Formula & Case & Method & Remark & Largest H-Ge-H angle (at the central atom) [degrees] \\
\hline
gaseous Ge2H6⁻ & doublet, anion of: digermane & ωB97X-D3(BJ) & the ion is at best metastable & 101 \\